Relaxed structures from a DFT study of BH2 adsorbed on Rh(211) precovered with 1.7 acac per nm²

They can include metastable forms and reference structures, such as a clean host or a free molecule. Learned potentials proposed many of the starting structures, and made any amorphous part.

A slab (BC15H23O6Rh120), relaxed in rev-vdW-DF2 with the first 60 atoms held:
165
Lattice="13.4753 0 0 -2.6951 13.2031 0 0 0 25" pbc="T T F"
Rh 6.738 0 6
Rh -0.27 1.32 6
Rh 6.199 2.641 6
Rh -0.808 3.961 6
Rh 5.66 5.281 6
Rh -1.347 6.601 6
Rh 5.121 7.922 6
Rh -1.887 9.242 6
Rh 4.582 10.562 6
Rh -2.426 11.883 6
Rh 2.156 0.44 6.778
Rh 8.624 1.76 6.778
Rh 1.617 3.081 6.778
Rh 8.085 4.401 6.778
Rh 1.078 5.721 6.778
Rh 7.546 7.042 6.778
Rh 0.539 8.362 6.778
Rh 7.007 9.682 6.778
Rh 0 11.002 6.778
Rh 6.468 12.323 6.778
Rh 11.05 0.88 7.556
Rh 4.043 2.2 7.556
Rh 10.511 3.521 7.556
Rh 3.504 4.841 7.556
Rh 9.972 6.161 7.556
Rh 2.965 7.482 7.556
Rh 9.433 8.802 7.556
Rh 2.426 10.122 7.556
Rh 8.894 11.443 7.556
Rh 1.887 12.763 7.556
Rh 0 0 8.334
Rh 6.468 1.32 8.334
Rh -0.539 2.641 8.334
Rh 5.929 3.961 8.334
Rh -1.078 5.281 8.334
Rh 5.39 6.601 8.334
Rh -1.617 7.922 8.334
Rh 4.851 9.242 8.334
Rh -2.156 10.562 8.334
Rh 4.312 11.883 8.334
Rh 8.894 0.44 9.112
Rh 1.887 1.76 9.112
Rh 8.355 3.081 9.112
Rh 1.347 4.401 9.112
Rh 7.816 5.721 9.112
Rh 0.808 7.042 9.112
Rh 7.277 8.362 9.112
Rh 0.27 9.682 9.112
Rh 6.738 11.002 9.112
Rh -0.269 12.323 9.112
Rh 4.312 0.88 9.89
Rh 10.78 2.2 9.89
Rh 3.773 3.521 9.89
Rh 10.241 4.841 9.89
Rh 3.234 6.161 9.89
Rh 9.702 7.482 9.89
Rh 2.695 8.802 9.89
Rh 9.163 10.122 9.89
Rh 2.156 11.443 9.89
Rh 8.624 12.763 9.89
Rh 13.184 1.317 10.648
Rh 6.173 2.644 10.635
Rh 5.647 5.276 10.645
Rh 5.104 7.918 10.643
Rh 4.557 10.553 10.633
Rh 11.036 11.879 10.644
Rh 4.02 13.198 10.648
Rh 12.642 3.96 10.653
Rh 12.108 6.596 10.651
Rh 11.561 9.239 10.655
Rh 2.144 0.44 11.403
Rh 8.592 1.758 11.401
Rh 1.591 3.076 11.396
Rh 8.056 4.4 11.428
Rh 1.057 5.721 11.393
Rh 7.536 7.029 11.413
Rh 0.507 8.359 11.402
Rh 6.986 9.675 11.393
Rh -0.028 10.994 11.415
Rh 6.437 12.322 11.398
Rh 11.036 0.883 12.213
Rh 4.05 2.222 12.227
Rh 10.519 3.51 12.241
Rh 3.508 4.848 12.179
Rh 9.972 6.156 12.201
Rh 2.96 7.486 12.201
Rh 9.435 8.813 12.236
Rh 2.428 10.102 12.233
Rh 8.899 11.45 12.181
Rh 1.878 12.758 12.185
Rh 0.036 0.011 12.993
Rh -0.539 2.647 13.007
Rh 5.924 3.956 13.018
Rh -1.059 5.288 13.033
Rh 5.41 6.614 12.984
Rh 11.849 7.917 13.021
Rh 4.861 9.246 13.003
Rh 11.31 10.569 13.034
Rh 6.478 1.326 13.055
Rh 4.339 11.872 13.065
Rh 8.875 0.436 13.719
Rh 1.865 1.784 13.686
Rh 8.345 3.053 13.688
Rh 1.326 4.398 13.681
Rh 0.784 7.045 13.691
Rh 7.273 8.378 13.681
Rh 0.228 9.657 13.694
Rh 6.729 10.993 13.674
Rh -0.304 12.317 13.736
Rh 7.791 5.732 13.76
Rh 3.235 6.151 14.424
Rh 8.653 12.754 14.439
Rh 4.309 0.874 14.47
Rh 10.774 2.17 14.487
Rh 3.726 3.519 14.51
Rh 10.187 4.824 14.488
Rh 9.7 7.481 14.454
Rh 2.689 8.783 14.483
Rh 9.113 10.139 14.502
Rh 2.143 11.444 14.467
B 3.597 13.108 14.658
H 0.829 12.553 15.186
H 6.787 0.016 15.772
O 7.273 5.47 15.816
H 0.693 1.405 16.246
H 5.904 8.467 16.156
H -0.247 2.929 16.29
H 5.14 6.206 16.308
C 4.08 6.485 16.346
O 3.657 4.145 16.438
O 9.752 7.104 16.422
O 8.737 10.654 16.424
H 10.445 12.525 16.438
C 9.425 12.924 16.421
C 12.021 1.162 16.506
C 7.985 4.694 16.515
C 9.44 4.686 16.508
C 3.154 5.383 16.505
C 10.259 5.89 16.517
H -1.145 6.453 16.506
C 3.823 7.916 16.474
H 4.791 9.835 16.515
C 8.373 11.931 16.507
O 10.908 1.829 16.566
O 2.641 8.447 16.553
H 6.25 11.62 16.561
C -0.166 1.917 16.707
H 1.101 4.806 16.69
C 5.025 8.787 16.74
H 9.89 3.828 17.015
H 9.46 0.058 17.076
H 7.574 2.69 17.097
H 12.034 4.781 17.09
C 11.653 5.81 17.087
H 1.418 6.532 17.09
C 7.017 12.195 17.101
C 1.805 5.509 17.157
H 6.193 3.814 17.313
C 7.281 3.71 17.405
H 0.027 1.996 17.793
H 5.29 8.702 17.809
H 11.634 6.191 18.123
H 7.026 11.845 18.148
H 1.906 5.229 18.221
H 7.601 3.831 18.451

A slab (BC15H23O6Rh120), relaxed in rev-vdW-DF2 with the first 60 atoms held:
165
Lattice="13.4753 0 0 -2.6951 13.2031 0 0 0 25" pbc="T T F"
Rh 6.738 0 6
Rh -0.27 1.32 6
Rh 6.199 2.641 6
Rh -0.808 3.961 6
Rh 5.66 5.281 6
Rh -1.347 6.601 6
Rh 5.121 7.922 6
Rh -1.887 9.242 6
Rh 4.582 10.562 6
Rh -2.426 11.883 6
Rh 2.156 0.44 6.778
Rh 8.624 1.76 6.778
Rh 1.617 3.081 6.778
Rh 8.085 4.401 6.778
Rh 1.078 5.721 6.778
Rh 7.546 7.042 6.778
Rh 0.539 8.362 6.778
Rh 7.007 9.682 6.778
Rh 0 11.002 6.778
Rh 6.468 12.323 6.778
Rh 11.05 0.88 7.556
Rh 4.043 2.2 7.556
Rh 10.511 3.521 7.556
Rh 3.504 4.841 7.556
Rh 9.972 6.161 7.556
Rh 2.965 7.482 7.556
Rh 9.433 8.802 7.556
Rh 2.426 10.122 7.556
Rh 8.894 11.443 7.556
Rh 1.887 12.763 7.556
Rh 0 0 8.334
Rh 6.468 1.32 8.334
Rh -0.539 2.641 8.334
Rh 5.929 3.961 8.334
Rh -1.078 5.281 8.334
Rh 5.39 6.601 8.334
Rh -1.617 7.922 8.334
Rh 4.851 9.242 8.334
Rh -2.156 10.562 8.334
Rh 4.312 11.883 8.334
Rh 8.894 0.44 9.112
Rh 1.887 1.76 9.112
Rh 8.355 3.081 9.112
Rh 1.347 4.401 9.112
Rh 7.816 5.721 9.112
Rh 0.808 7.042 9.112
Rh 7.277 8.362 9.112
Rh 0.27 9.682 9.112
Rh 6.738 11.002 9.112
Rh -0.269 12.323 9.112
Rh 4.312 0.88 9.89
Rh 10.78 2.2 9.89
Rh 3.773 3.521 9.89
Rh 10.241 4.841 9.89
Rh 3.234 6.161 9.89
Rh 9.702 7.482 9.89
Rh 2.695 8.802 9.89
Rh 9.163 10.122 9.89
Rh 2.156 11.443 9.89
Rh 8.624 12.763 9.89
Rh 13.191 1.318 10.647
Rh 6.176 2.635 10.63
Rh 5.633 5.294 10.62
Rh 5.108 7.919 10.643
Rh 4.566 10.557 10.641
Rh 4.021 13.185 10.619
Rh 12.643 3.957 10.653
Rh 12.103 6.598 10.657
Rh 11.57 9.236 10.653
Rh 11.024 11.88 10.655
Rh 2.131 0.43 11.413
Rh 8.589 1.761 11.409
Rh 1.602 3.083 11.402
Rh 8.049 4.396 11.41
Rh 1.049 5.715 11.402
Rh 7.522 7.041 11.431
Rh 0.518 8.361 11.396
Rh 7 9.671 11.412
Rh -0.03 10.999 11.407
Rh 6.449 12.318 11.394
Rh 11.056 0.892 12.184
Rh 4.034 2.195 12.181
Rh 10.462 3.518 12.237
Rh 3.511 4.867 12.22
Rh 9.981 6.146 12.245
Rh 2.968 7.489 12.179
Rh 9.435 8.797 12.201
Rh 2.421 10.123 12.202
Rh 8.904 11.458 12.237
Rh 1.897 12.738 12.227
Rh -0.001 0.009 13.034
Rh 6.486 1.281 13.013
Rh -0.505 2.651 12.999
Rh 5.921 3.989 12.999
Rh -1.078 5.278 13.012
Rh 5.384 6.606 13.012
Rh -1.593 7.927 13.038
Rh 4.874 9.254 12.982
Rh -2.156 10.565 13.025
Rh 4.326 11.878 12.997
Rh 8.892 0.419 13.679
Rh 1.89 1.764 13.719
Rh 1.366 4.4 13.703
Rh 7.808 5.705 13.69
Rh 0.789 7.031 13.683
Rh 0.247 9.689 13.694
Rh 6.739 11.018 13.681
Rh -0.276 12.335 13.71
Rh 8.257 3.061 13.829
Rh 7.253 8.375 13.762
Rh 10.796 2.188 14.447
Rh 2.7 8.79 14.427
Rh 4.309 0.887 14.461
Rh 3.788 3.514 14.464
Rh 10.231 4.81 14.496
Rh 3.192 6.169 14.513
Rh 9.653 7.469 14.489
Rh 9.167 10.122 14.453
Rh 2.159 11.415 14.489
Rh 8.586 12.78 14.504
B 6.001 2.603 14.575
H 7.06 2.835 15.311
H 4.963 2.394 15.471
O 6.739 8.11 15.819
H 0.142 4.117 16.222
H 5.379 11.087 16.152
H -0.832 5.618 16.297
H 4.604 8.832 16.311
O 10.973 0.095 16.433
H 12.641 2.006 16.398
C 11.612 2.38 16.406
O 3.11 6.779 16.443
C 3.546 9.116 16.35
O 9.206 9.753 16.422
C 10.586 1.364 16.53
C 11.479 3.819 16.5
C 7.455 7.332 16.513
C 8.91 7.334 16.511
C 2.615 8.02 16.511
C 9.721 8.543 16.52
H -1.685 9.116 16.506
C 3.295 10.548 16.473
H 4.272 12.463 16.5
O 10.349 4.456 16.577
O 2.115 11.083 16.558
H 8.481 0.99 16.695
C -0.724 4.602 16.7
H 0.558 7.455 16.692
C 4.501 11.416 16.733
H 9.365 6.478 17.017
H 7.103 5.327 17.137
H 11.501 7.446 17.102
C 11.116 8.473 17.091
H 0.884 9.178 17.096
C 9.255 1.595 17.188
H 8.972 2.654 17.168
C 1.266 8.153 17.162
H 5.669 6.403 17.27
C 6.757 6.341 17.401
H -0.521 4.668 17.784
H 4.766 11.337 17.803
H 11.093 8.862 18.124
H 9.33 1.256 18.236
H 1.364 7.87 18.226
H 7.032 6.506 18.455

A slab (BC15H23O6Rh120), relaxed in rev-vdW-DF2 with the first 60 atoms held:
165
Lattice="13.4753 0 0 -2.6951 13.2031 0 0 0 25" pbc="T T F"
Rh 6.738 0 6
Rh -0.27 1.32 6
Rh 6.199 2.641 6
Rh -0.808 3.961 6
Rh 5.66 5.281 6
Rh -1.347 6.601 6
Rh 5.121 7.922 6
Rh -1.887 9.242 6
Rh 4.582 10.562 6
Rh -2.426 11.883 6
Rh 2.156 0.44 6.778
Rh 8.624 1.76 6.778
Rh 1.617 3.081 6.778
Rh 8.085 4.401 6.778
Rh 1.078 5.721 6.778
Rh 7.546 7.042 6.778
Rh 0.539 8.362 6.778
Rh 7.007 9.682 6.778
Rh 0 11.002 6.778
Rh 6.468 12.323 6.778
Rh 11.05 0.88 7.556
Rh 4.043 2.2 7.556
Rh 10.511 3.521 7.556
Rh 3.504 4.841 7.556
Rh 9.972 6.161 7.556
Rh 2.965 7.482 7.556
Rh 9.433 8.802 7.556
Rh 2.426 10.122 7.556
Rh 8.894 11.443 7.556
Rh 1.887 12.763 7.556
Rh 0 0 8.334
Rh 6.468 1.32 8.334
Rh -0.539 2.641 8.334
Rh 5.929 3.961 8.334
Rh -1.078 5.281 8.334
Rh 5.39 6.601 8.334
Rh -1.617 7.922 8.334
Rh 4.851 9.242 8.334
Rh -2.156 10.562 8.334
Rh 4.312 11.883 8.334
Rh 8.894 0.44 9.112
Rh 1.887 1.76 9.112
Rh 8.355 3.081 9.112
Rh 1.347 4.401 9.112
Rh 7.816 5.721 9.112
Rh 0.808 7.042 9.112
Rh 7.277 8.362 9.112
Rh 0.27 9.682 9.112
Rh 6.738 11.002 9.112
Rh -0.269 12.323 9.112
Rh 4.312 0.88 9.89
Rh 10.78 2.2 9.89
Rh 3.773 3.521 9.89
Rh 10.241 4.841 9.89
Rh 3.234 6.161 9.89
Rh 9.702 7.482 9.89
Rh 2.695 8.802 9.89
Rh 9.163 10.122 9.89
Rh 2.156 11.443 9.89
Rh 8.624 12.763 9.89
Rh 13.193 1.315 10.645
Rh 12.65 3.957 10.643
Rh 12.103 6.592 10.633
Rh 5.107 7.918 10.644
Rh 11.566 9.237 10.648
Rh 4.559 10.559 10.648
Rh 11.024 11.886 10.635
Rh 6.712 -0.001 10.653
Rh 6.178 2.635 10.651
Rh 5.632 5.278 10.655
Rh 2.127 0.439 11.428
Rh 8.603 1.76 11.393
Rh 1.606 3.068 11.413
Rh 8.054 4.398 11.402
Rh 1.057 5.714 11.393
Rh 7.519 7.033 11.415
Rh 0.508 8.361 11.398
Rh 6.995 9.682 11.403
Rh -0.032 11 11.401
Rh 6.442 12.318 11.396
Rh 11.054 0.887 12.179
Rh 4.043 2.195 12.201
Rh 10.506 3.525 12.201
Rh 3.506 4.852 12.236
Rh 9.974 6.141 12.233
Rh 2.97 7.489 12.181
Rh 9.424 8.797 12.185
Rh 2.412 10.125 12.213
Rh 8.901 11.464 12.227
Rh 1.895 12.752 12.241
Rh 6.487 1.327 13.033
Rh -0.519 2.652 12.984
Rh 5.92 3.956 13.022
Rh -1.068 5.285 13.002
Rh 5.38 6.608 13.034
Rh 4.887 9.254 12.993
Rh 4.312 11.889 13.007
Rh 10.775 13.198 13.018
Rh -1.59 7.911 13.065
Rh -2.146 10.568 13.055
Rh 8.872 0.437 13.681
Rh 8.33 3.084 13.691
Rh 1.343 4.417 13.681
Rh 7.774 5.696 13.694
Rh 0.8 7.032 13.674
Rh 7.242 8.356 13.736
Rh 0.251 9.678 13.719
Rh 6.716 11.026 13.686
Rh -0.279 12.295 13.687
Rh 1.862 1.771 13.76
Rh 10.781 2.19 14.424
Rh 2.724 8.793 14.439
Rh 4.258 0.863 14.488
Rh 3.771 3.519 14.455
Rh 10.235 4.822 14.483
Rh 3.184 6.178 14.502
Rh 9.689 7.483 14.467
Rh 9.16 10.116 14.47
Rh 2.15 11.412 14.486
Rh 8.577 12.761 14.51
B 11.143 9.147 14.659
H 8.375 8.592 15.187
O 1.343 1.508 15.816
H -1.837 9.258 15.772
H -0.024 4.504 16.156
H 5.548 10.642 16.249
H 12.685 2.243 16.309
C 11.626 2.523 16.346
H 4.61 12.168 16.286
O 11.201 0.183 16.438
O 3.822 3.14 16.422
O 2.807 6.692 16.424
H 4.516 8.561 16.438
C 3.497 8.962 16.421
C 2.054 0.728 16.511
C 3.509 0.722 16.507
C 10.699 1.422 16.505
C 4.329 1.926 16.517
H 6.4 2.489 16.509
C 11.37 3.954 16.474
H -1.137 5.873 16.515
C 2.445 7.97 16.507
C 3.399 10.402 16.506
O 10.188 4.486 16.553
H 0.321 7.66 16.563
O 2.287 11.07 16.566
H 8.645 0.846 16.689
C -0.904 4.824 16.74
C 4.689 11.156 16.707
H 1.265 13.066 17.013
H 6.103 0.816 17.092
C 5.722 1.846 17.089
H 8.963 2.572 17.089
C 1.089 8.234 17.102
H 0.838 9.301 17.077
H -1.067 11.922 17.059
C 9.35 1.549 17.156
H -2.433 13.054 17.311
C -1.345 12.939 17.391
H -0.638 4.739 17.809
H 4.88 11.239 17.792
H 5.702 2.226 18.125
H 1.098 7.885 18.149
H 9.45 1.269 18.221
H -1.014 13.035 18.436
